compound & case & functional & remark & result \\
\hline
alpha-cristobalite SiO2 (101) surface carrying 4.9 × 10¹⁴ single silanols/cm² & band of the wag of SiH2 bonded to I and O (mixed with the bend of OH bonded to Si; one mode per cell) at the reacting site before the step O-SiH2I* + H2O → O-SiH2(OH)* + HI (earlier: SiH2I2 binds at O-H and loses I as HI), A_cell = 1.6 nm² & PBEsol & not checked against measurements & infrared intensity (per cell, field normal to the surface) 79 km/mol \\
Si(110) covered with hydrogen except at the reacting site & band of the bend of SiH bonded to three Si (the higher in wavenumber of 2 such; 2 modes per cell) at the reacting site after the step Si2H6(g) → SiH3* + SiH3* (at two bonded surface atoms (bare Ge and bare Ge)), A_cell = 1.3 nm² & r2SCAN+rVV10 & not checked against measurements; this method's intensities are noisy on Si and Ge, and weak ones by twofold or more; the product may have lower forms & infrared intensity (per cell, field normal to the surface) 0.2 km/mol \\
AlN(10-10) passivated with one NH2 group on every outermost Al and one H atom on every outermost N & band of the twist of NH2 bonded to Al and Hf (mixed with the bend of NH bonded to three Al; wag of NH2 bonded to Al and Hf; one mode per cell) at the reacting site after the step N-H* + HfCl4 → N-HfCl3* + HCl, A_cell = 0.9 nm² & HSE06-D3(BJ) & not checked against measurements; the product may have lower forms & infrared intensity (per cell, field normal to the surface) 24 km/mol \\
β-Si3N4(0001) with 6.0 Si-H and 6.0 NH per nm² & band of the N-H stretch of NH bonded to two Si (9 modes per cell), 1.5 nm² cell & PBEsol & not checked against measurements & infrared intensity (per cell, field normal to the surface) 48 km/mol \\
hydroxylated α-Al2O3(0001) surface with 15.3 bridging OH groups per nm² & band of the C-H stretch of CH3 bonded to O (one mode per cell) at the reacting site after the step O-H* + Hf(OMe)4 → O-Hf(OMe)3* + MeOH, A_cell = 1.4 nm² & rev-vdW-DF2 & not checked against measurements; the product may have lower forms & infrared intensity (per cell, field normal to the surface) 7.6 km/mol \\
hydroxylated monoclinic HfO2(-111), with 2.3 terminal OH and 2.3 bridging OH per nm² & band of the O-H stretch of hydrogen-bonded OH bonded to two Hf (the lower in wavenumber of 2 such; one mode per cell) at the reacting site after the step O-H* + WF6 → O-WF5* + HF, 1.3 nm² cell & PBEsol & not checked against measurements; the product may have lower forms; rough, from few k-points & infrared intensity (per cell, summed over both in-plane directions) 2100 km/mol \\
2×1-reconstructed (100) face of germanium with one hydrogen atom chemisorbed on every dimer atom & band of the symmetric Hf-N stretch of N bonded to two C and Hf (mixed with the rock of CH3 bonded to N; one mode per cell) at the reacting site after the step Ge-H* + Hf(NMe2)4 → Ge-Hf(NMe2)3* + HNMe2, A_cell = 1.3 nm² & PBEsol & not checked against measurements; the product may have lower forms & infrared intensity (per cell, field normal to the surface) 3.5 km/mol \\
hydroxylated (111) facet of bixbyite-structured In2O3 with 3.4 bridged OH groups/nm² & band of the bend of OH bonded to two In (one mode per cell) at the reacting site before the step O-H* + SiMe3(NMe2) → O-SiMe3* + HNMe2, A_cell = 1.8 nm² & PBEsol & not checked against measurements & infrared intensity (per cell, field normal to the surface) 0.1 km/mol \\
hydrogen-terminated Si-face 4H-SiC(0001) surface (one H on each surface Si) & band of the bend of SiH bonded to three C (6 modes per cell) at the reacting site after the step Si-H* + SiMe3(NMe2) → Si-SiMe3* + HNMe2, A_cell = 1.0 nm² & PBEsol & not checked against measurements; the product may have lower forms; less sure, as it couples to atoms that were held; rough, from few k-points & infrared intensity (per cell, summed over both in-plane directions) 1600 km/mol \\
GaN(0001) surface with 75% of the surface Ga sites terminated by NH2 and 25% by NH3 & band of the rock of NH2 bonded to Ga (mixed with the wag of NH2 bonded to Ga; the 2nd highest in wavenumber of 3 such; 4 modes per cell), A_cell = 1.0 nm² & r2SCAN+rVV10 & not checked against measurements; the slab has an unscreened polarization field & infrared intensity (per cell, field normal to the surface) 13 km/mol \\
bare Ru(0001) surface & band of the rock of CH3 bonded to Ru and Si (the 2nd highest in wavenumber of 3 such; one mode per cell) at the reacting site before the step Cl* + SiMe3* → SiMe3Cl (earlier: SiMe3Cl dissociates at its bond to Cl), A_cell = 1.0 nm² & PBEsol & not checked against measurements & infrared intensity (per cell, field normal to the surface) 0.1 km/mol \\